First-principles data

trigonal W₉Nb₃S₁₆Cl₂Te₆ (P3, No. 143), close pair / SG4 / DOS near EF (about ±0.4 eV): 0.273 states/eV per atom